Simulation summary

Formula & Space group & System & Theory & Result \\
\hline
AgCd2AlSe4 & Cm & -3% uniaxial strain along [100] & HSE06 & longest Cd–X distance (X = first-shell neighbor) 2.755 Å; average Poisson strain 1.002 % \\
MgCd$_2$Hg$_2$Te$_5$ & C2/m & P = 4 GPa & r2SCAN & longest Cd–X distance (X = first-shell neighbor) 3.012 Å; relative volume variation -6.634 % \\
Ba2Cu2Cd2Te5 & P1 & at 0.5 GPa & HSE06 & longest Cd–X distance (X = first-shell neighbor) 3.110 Å; relative volume variation -1.631 % \\
La$_2$Cd$_2$Ge & Cmcm & uniaxial [100] strain of +1.5% & r2SCAN & longest Cd–X distance (X = first-shell neighbor) 2.770 Å \\
Cd$_2$PtSn & Cmc2$_1$ & - & r2SCAN & longest Cd–X distance (X = first-shell neighbor) 3.559 Å \\
Cd$_3$STe$_2$ & Imm2 & (001)-plane biaxial strain: -3% & r2SCAN & longest Cd–X distance (X = first-shell neighbor) 2.821 Å; ε$_{zz}$ (z normal to the (001) plane) 4.153 % \\
Ag$_{10}$AlCd & C2/m & (010)-plane biaxial strain: -2.25% & r2SCAN & longest Cd–X distance (X = first-shell neighbor) 3.042 Å; ε$_{zz}$ (z normal to the (010) plane) 2.779 % \\
Ag2Cd2InGa & Pm & +3.6% biaxial strain in the (001) plane & r2SCAN & longest Cd–X distance (X = first-shell neighbor) 3.527 Å; ε$_{zz}$ (z normal to the (001) plane) -2.806 % \\
CsRbNa$_2$Cd$_2$O$_4$ & C2 & (001)-plane biaxial strain: +2.4% & r2SCAN & longest Cd–X distance (X = first-shell neighbor) 2.257 Å; ε$_{zz}$ (z normal to the (001) plane) -2.101 % \\
Ru$_6$Cd$_5$P & Immm & P = 5 GPa & r2SCAN & longest Cd–X distance (X = first-shell neighbor) 3.320 Å; relative volume variation -3.235 % \\
Au$_2$CdGeS$_4$ & Pmn2$_1$ & (100)-plane biaxial strain: +0.8% & r2SCAN & longest Cd–X distance (X = first-shell neighbor) 2.998 Å; ε$_{zz}$ (z normal to the (100) plane) -0.519 % \\
Ag$_2$CdSiS$_2$Se$_2$ & C2 & (001)-plane biaxial strain: -0.8% & HSE06 & longest Cd–X distance (X = first-shell neighbor) 2.669 Å \\